First-principles data

hydroxylated monoclinic HfO2(-111), with 2.3 terminal OH and 2.3 bridging OH per nm², Cl atom (in Cl2P; bonded to P) of reacted PCl3 (split into Cl2P (on Hf and O) and Cl (on Hf)), coverage 0.76 per nm² / HSE06 ΔSCF on r2SCAN+rVV10 geometries (remark: its lab check passed, but had no case like this; other products may be lower) / core-level Cl 2p3/2 binding energy (from the vacuum level of the adsorbate-free surface, calibrated to one measured line): 204.36 eV
amorphous Al2O3 with 7.2 F atoms/nm², Cl atom (bonded to Al of the surface) of reacted SiHCl3 (split into Cl2HSi (on O) and Cl (on Al)), coverage 0.90 per nm² / r2SCAN ΔSCF on r2SCAN+rVV10 geometries (remark: its lab check passed, but had no case like this; one small patch, and a learned potential made the glass; the surface is metastable, as it has a lower form; other products may be lower) / core-level Cl 2p3/2 binding energy (from the vacuum level of the adsorbate-free surface, calibrated to one measured line): 204.72 eV
hydroxylated wurtzite ZnO(0001) surface with 5.6 OH per nm² in bridge sites, Cl atom (bonded to Al) of intact adsorbed AlCl3, coverage 0.92 per nm² / HSE06 ΔSCF on r2SCAN+rVV10 geometries (remark: its lab check passed, but had no case like this; the slab has an unscreened polarization field; partly dissociated, with a bond stretched by over 18%; the slab's own field lowers the top's lines by roughly 0.2 eV against the substrate's; at best metastable, as a reacted form is lower; a bond of the surface opens) / core-level Cl 2p3/2 binding energy (from the vacuum level of the adsorbate-free surface, calibrated to one measured line): 201.75 eV
bare CoSi2(111), ending in a Si-Co-Si trilayer, Cl atom (bonded to W) of intact adsorbed WOCl4, coverage 0.91 per nm² / PBEsol ΔSCF on r2SCAN+rVV10 geometries (remark: its lab check passed, but had no case like this; partly dissociated, with a bond stretched by over 18%; at best metastable, as a reacted form is lower; a charge-transfer final state, so the main line may lie higher) / core-level Cl 2p3/2 binding energy (from the Fermi level, calibrated to one measured line): 198.15 eV
bare GaN(10-10), Cl atom (in Cl3Si; bonded to Si; one of 2 alike) of reacted SiCl4 (split into Cl3Si (on Ga and N) and Cl (on Ga)), coverage 1.01 per nm² / HSE06 ΔSCF on r2SCAN+rVV10 geometries (remark: its lab check passed, but had no case like this; other products may be lower) / core-level Cl 2p3/2 binding energy (from the vacuum level of the adsorbate-free surface, calibrated to one measured line): 204.94 eV
hydroxylated m-ZrO2(-111) at a bridging OH coverage of 4.5 nm⁻², Cl atom (bonded to Si, and to Zr of the surface; accepting an H bond from O) of intact adsorbed Si(nPr)Cl3, coverage 0.75 per nm² / PBEsol ΔSCF on r2SCAN+rVV10 geometries (remark: its lab check passed, but had no case like this; partly dissociated, with a bond stretched by over 18%; at best metastable, as a reacted form is lower; a bond of the surface opens) / core-level Cl 2p3/2 binding energy (from the vacuum level of the adsorbate-free surface, calibrated to one measured line): 203.65 eV
adsorbate-free Pt (111) facet, Cl atom (in AlCl2; bonded to Al, and to Pt of the surface) of the adsorbed product of the step AlCl3 → AlCl2* + Cl*, coverage 0.94 per nm² / r2SCAN ΔSCF on r2SCAN+rVV10 geometries (remark: its lab check passed, but had no case like this; the program warned about the relaxation's electronic state; the product may have lower forms) / core-level Cl 2p3/2 binding energy (from the Fermi level, calibrated to one measured line): 198.08 eV
clean (0001) surface of β-Si3N4, Cl atom (bonded to Cl) of intact adsorbed Cl2, coverage 0.67 per nm² / HSE06 ΔSCF on r2SCAN+rVV10 geometries (remark: its lab check passed, but had no case like this; the surface is metastable, as it has a lower form; at best metastable, as a reacted form is lower; less sure, as electrons probably drifted into a level that the hole pulls down) / core-level Cl 2p3/2 binding energy (from the vacuum level of the adsorbate-free surface, calibrated to one measured line): 204.47 eV
bare Si(100) p(2×2) surface with tilted dimers, Cl atom (bonded to Si of the surface; one of 2 alike) of reacted WCl5 (split into Cl3W (on Si) and 2 × Cl (on Si)), coverage 0.85 per nm² / r2SCAN ΔSCF on r2SCAN+rVV10 geometries (remark: its lab check passed, but had no case like this; other products may be lower) / core-level Cl 2p3/2 binding energy (from the vacuum level of the adsorbate-free surface, calibrated to one measured line): 204.06 eV
adsorbate-free Co (0001) facet, Cl atom (in Cl2Mo; bonded to Mo, and to Co of the surface; one of 2 alike) of the adsorbed product of the step MoCl3* → MoCl2* + Cl* (earlier: MoCl5 dissociates at its bond to Cl, then the fragment gives Cl to the face), coverage 1.19 per nm² / RPBE ΔSCF on r2SCAN+rVV10 geometries (remark: its lab check passed, but had no case like this; the product may have lower forms) / core-level Cl 2p3/2 binding energy (from the Fermi level, calibrated to one measured line): 198.65 eV
Ir(111), with a quarter layer of O in fcc hollows (2×2), Cl atom (bonded to In, and to Ir of the surface; one of 2 alike) of intact adsorbed InCl3, coverage 0.98 per nm² / PBEsol ΔSCF on r2SCAN+rVV10 geometries (remark: its lab check passed, but had no case like this; partly dissociated, with a bond stretched by over 18%) / core-level Cl 2p3/2 binding energy (from the Fermi level, calibrated to one measured line): 197.59 eV
adsorbate-free Ta (110) facet, Cl atom (bonded to 3 Ta of the surface; one of 2 alike) of reacted BCl3 (split into BCl (on Ta) and 2 × Cl (on Ta)), coverage 0.81 per nm² / RPBE ΔSCF on r2SCAN+rVV10 geometries (remark: its lab check passed, but had no case like this; other products may be lower) / core-level Cl 2p3/2 binding energy (from the Fermi level, calibrated to one measured line): 199.65 eV